At the r²SCAN+rVV10 level, a free-standing (001) film of 7 cation layers cut from monoclinic (P21/c) ZrO2 (bare) (remark: not checked against measurements) shows an average Bader charge on the cations of cation plane 1, counting inwards from the surface (mean of the two sides) of 2.60 e, an average Bader charge on the cations of cation plane 2, counting inwards from the surface (mean of the two sides) of 2.67 e, an average Bader charge on the cations of cation plane 3, counting inwards from the surface (mean of the two sides) of 2.67 e and an average Bader charge on the cations of cation plane 4, counting inwards from the surface (mean of the two sides) of 2.67 e.
At the r²SCAN+rVV10 level, an unsupported 5-cation-layer Hf0.5Zr0.5O2 (101) slab cleaved from the tetragonal P42/nmc phase (indexed with a = 3.6 Å, b = 3.6 Å, c = 5.2 Å, alternating Hf/Zr layers, coverage of 3 H2O per 45 Å² surface cell on each side) (remark: not checked against measurements; it may have no barrier to the lower form; sensitive to the arrangement of H; only metastable) shows a mean cation Bader charge QB in cation layer 1 from the higher-vacuum-level side of 2.68 e, a mean cation Bader charge QB in cation layer 2 from the higher-vacuum-level side of 2.68 e, a mean cation Bader charge QB in cation layer 3 from the higher-vacuum-level side of 2.68 e, a mean cation Bader charge QB in cation layer 4 from the higher-vacuum-level side of 2.68 e and a mean cation Bader charge QB in cation layer 5 from the higher-vacuum-level side of 2.67 e.